Calculated properties

Ca3SnSe4 (space group Pmmm); SCAN; formation energy from the elements -1.78 eV atom⁻¹
Pd2CuSb (space group P-6m2); PET-MAD-S 1.6 (machine-learned potential); C11 123.1 GPa; C12 126.0 GPa; C13 91.00 GPa; C33 202.1 GPa; C44 43.83 GPa